## GaAlIn₂Se₆ in R3m, No. 160, periodic 1/1 multilayer
rev-vdW-DF2 results
hole effective mass (harmonic mean over directions): 0.691 m0